First-principles data

crystal  system  functional  remark  result
*CH3NH2 → *CH3NH + *H on the Hf/N-terminated HfN(100) facet  -  optB88-vdW//rev-vdW-DF2  not checked against measurements; the program warned about an electronic state  energy change of the surface reaction, each species adsorbed on its own -0.50 eV
*CoH(PF2) → *Co(PF2) + *H on the Al/Co-terminated CoAl(110) facet  -  RPBE//rev-vdW-DF2  this method puts whole depositions too far uphill  energy change of the surface reaction, each species adsorbed on its own -0.11 eV
hydrogenated amorphous silicon carbide (SiC:H) with 42% H (modelled as Si40C44H60)  reaction Si-C + H2 → Si-H + H-C of one molecule with one Si-C bond, at one 1.88 Å bond picked as typical, with the attacked Si bonded to 1 H and 3 C, and the leaving C to 2 H and 2 Si at angles of 108°, 111° and 112° to the bond  PBE0-D3(BJ) on r²SCAN+rVV10 geometries  the same calculation in r2SCAN+rVV10 missed its lab check on reaction energies; the glass is a bond-switching model  overall reaction energy from the free gas molecule and guest-free glass to the product (negative if downhill) 0.22 eV
the reaction O2* → 2 O* on Co/Si-terminated CoSi2(110)  -  r²SCAN+rVV10//rev-vdW-DF2  not checked against measurements  energy change of the surface reaction, each species adsorbed on its own -4.61 eV
decomposition of surface-bound CH2CCHC to surface-bound CHCCHC and hydrogen adatom on Ru(10-15)  -  RPBE//rev-vdW-DF2  not checked against measurements  energy change of the surface reaction, each species adsorbed on its own 0.15 eV
the reaction Co(CO)2* → Co(CO)* + CO* on Co/Si-terminated CoSi(100)  -  r²SCAN+rVV10//rev-vdW-DF2  this method puts whole depositions too far uphill; the energy of spin polarization is rev-vdW-DF2's; the slab's lower magnetic state isn't used  energy change of the surface reaction, each species adsorbed on its own 0.05 eV
decomposition of surface-bound AlH2Cl to surface-bound AlH2 and chlorine adatom on Ir(111)  -  r²SCAN+rVV10//rev-vdW-DF2  this method puts whole depositions too far uphill; a bond is so stretched that an adsorbate may be little more than its pieces  energy change of the surface reaction, each species adsorbed on its own 1.13 eV
reaction CN* → C* + N* on Al/Ni-terminated NiAl(110) precovered with 10.7 O per nm²  slab area 0.94 × 10⁻¹⁴ cm² per cell  optB88-vdW//rev-vdW-DF2  not checked against measurements; the surface itself rearranges  energy change of the surface reaction, each species adsorbed on its own -0.20 eV
a-HfO2 with 6.7 OH/nm²  reaction O-H* + ZrCp(NMe2)3 → O-Zr(C5H5)(NMe2)2* + HNMe2 (first ligand exchange), slab model with a 1.19 nm² lateral cell  HSE06-D3(BJ)//r²SCAN+rVV10  not checked against measurements; one patch of a glass that a learned potential made; other bonds change too  energy of the separated products relative to the separated reactants -1.66 eV; reaction energy from separated reactants to adsorbed products, before desorption -2.11 eV; E_des of the gaseous product 0.45 eV
*MoO(NH)(OH) → *MoO(H2O)N on β-Mo2N(001) (Mo/N termination)  -  r²SCAN+rVV10//rev-vdW-DF2  this method puts whole depositions too far uphill  energy change of the surface reaction, each species adsorbed on its own 1.08 eV
dehydrated amorphous SiO2 with 1.4 free OH groups per nm² and strained, exposed Si atoms  reaction HfCl4 → HfCl3* + Cl* at a full inhibitor layer of aniline (bound by aniline → C6H6N* + H*; 1.4 per nm²), 1.45 nm² of surface per supercell  optB88-vdW//r²SCAN+rVV10  not checked against measurements; one patch of a glass that a learned potential made; the slab has a lower form  reaction energy from the separated reactants to the adsorbed products -0.67 eV
SiF3N(CH3)2* ⟶ SiF2N(CH3)2* + F* at the Si-terminated (011) facet of RhSi (MnP structure type, lattice constants b < a < c)  -  RPBE//rev-vdW-DF2  not checked against measurements  energy change of the surface reaction, each species adsorbed on its own -1.23 eV
hydrogen-terminated silicon (110) surface with one H atom on each topmost Si  reaction Si-H* + SiH3Cl → Si-SiH2Cl* + H2, 1.25 nm² of surface per supercell  HSE06-D3(BJ)//r²SCAN+rVV10  not checked against measurements  reaction energy from the separated reactants to the adsorbed products -0.34 eV; reaction energy between isolated reactants and isolated products -0.28 eV; product desorption energy 0.06 eV
the reaction Ni(dmap)* + H* → Ni* + Hdmap* on Ni-terminated δ-Ni2Si(100) (axes b < a < c)  Hdmap: 1-dimethylamino-2-propanol, dmap: 1-dimethylamino-2-propoxide  rev-vdW-DF2  this method puts whole depositions too far uphill  energy change of the surface reaction, each species adsorbed on its own 0.29 eV
the reaction TiHNCl* → TiHCl* + N* on N/Ti-terminated TiN(100)  -  optB88-vdW//rev-vdW-DF2  this method puts whole depositions too far uphill  energy change of the surface reaction, each species adsorbed on its own 2.91 eV
amorphous WO3 with 4.1 OH per nm² (a model of tungsten's native oxide)  reaction EtOH → OEt* + H* (by O-H scission; EtOH = ethanol), 1.46 nm² cell  HSE06-D3(BJ)//r²SCAN+rVV10  not checked against measurements; one patch of a glass that a learned potential made  reaction energy from the separated reactants to the adsorbed products -0.58 eV
bare Cu(111) slab  reaction HfCpCl3 → HfCl3* + C5H5* (HfCpCl3 = trichloro(cyclopentadienyl)hafnium) at a full inhibitor layer of aniline (bound by aniline → C6H6N* + ½ H2; 5.4 per nm²), less one molecule per cell,, 1.48 nm² of surface per supercell  rev-vdW-DF2//r²SCAN+rVV10  not checked against measurements  reaction energy from the separated reactants to the adsorbed products 1.75 eV
the reaction Ti(N(CH3)2)4* → Ti(N(CH3)2)3* + N(CH3)2* on Si-terminated C54-TiSi2(111)  -  RPBE//rev-vdW-DF2  this method puts whole depositions too far uphill  energy change of the surface reaction, each species adsorbed on its own -0.32 eV
*CH2CCHCCH2 → *CH2CCHCCH + *H on the Ni/Si-terminated NiSi(111) facet  -  rev-vdW-DF2  not checked against measurements  energy change of the surface reaction, each species adsorbed on its own -0.17 eV
decomposition of surface-bound AlHCl to surface-bound AlH and chlorine adatom on Mo(110)  -  optB88-vdW//rev-vdW-DF2  this method puts whole depositions too far uphill  energy change of the surface reaction, each species adsorbed on its own -0.12 eV
the reaction HCl* + O* → OH* + Cl* on Al/Sc-terminated Al3Sc(111)  -  rev-vdW-DF2  not checked against measurements  energy change of the surface reaction, each species adsorbed on its own -0.70 eV
SiHOC(CH3)(CHC(CH3)(O))_ad → acac_ad + SiH_ad on NiSi2(111) (Si termination)  acac: acetylacetonate  rev-vdW-DF2  not checked against measurements  energy change of the surface reaction, each species adsorbed on its own 0.69 eV
CH3C(CH2)C(CH2)CH2_ads → CH2C(CH2)C(CH2)CH2_ads + H_ads step on the Ru/Si-terminated surface of CsCl-type RuSi(110)  -  r²SCAN+rVV10//rev-vdW-DF2  not checked against measurements  energy change of the surface reaction, each species adsorbed on its own 0.51 eV
phosphorus-doped oxide (PSG) with 1 P per 8 Si (Si32P4O74 cell)  reaction P-O + HCl → P-Cl + H-O of one molecule with one P-O bond, mean from a sample of 3 typical bonds  PBE0-D3(BJ) on r²SCAN+rVV10 geometries  the same calculation in r2SCAN+rVV10 missed its lab check on reaction energies; the glass is a bond-switching model  overall reaction energy from the free gas molecule and guest-free glass to the product (negative if downhill) 0.72 eV